DFT results

According to GGA-PBEsol, MgScGaO4 (R3m) (-0.5% uniaxial strain along [0001]) has a mean transverse strain ε_trans of 0.150 %.